compound; space group; system; theory; remark; m_e* [m0]
InGa3Se3S; Pm, monoclinic; 2D sheet, thickness of 2 layers; rev-vdW-DF2; -; 0.16
Ga2AlPAs2; Imm2; -; DFT (PBEsol); doubtful; 0.08
LiAl5S4Se4; P-42m, tetragonal; -; r2SCAN meta-GGA; -; 0.47
BaCaCdSb2; Cmc21, orthorhombic; -; r2SCAN meta-GGA; -; 0.29
BaSrBi4O8; Cm; -; rev-vdW-DF2; -; 0.45
CdMg3Zn2O6; Cm, monoclinic; -; DFT (PBEsol); -; 0.25
KYSiSe2S2; P21, monoclinic; -; DFT (PBEsol); doubtful; 1.25
Fr2Se; Fm-3m, cubic; -; r2SCAN meta-GGA; -; 0.28
Cs2CaCl2I2; I4/mmm, tetragonal; -; HSE06 hybrid DFT; -; 0.34
perovskite CsCaH3; Pm-3m; -; DFT-LDA; -; 0.42
CaMgTe2Mo2O12; P-4; -; r2SCAN meta-GGA; -; 1.52
CdTiTeO6; P312, trigonal; -; r2SCAN meta-GGA; -; 0.52
BiSeBr; P3m1, trigonal; 2D sheet, thickness of 4 layers; DFT-LDA; -; 0.41
CaGa2B2O7; R-3c; -; DFT (PBEsol); -; 0.57
CsK2AsO4; I-42m, tetragonal; -; HSE06 hybrid DFT; -; 0.43
NaLiTiTeO6; R3, rhombohedral; -; r2SCAN meta-GGA; doubtful; 1.19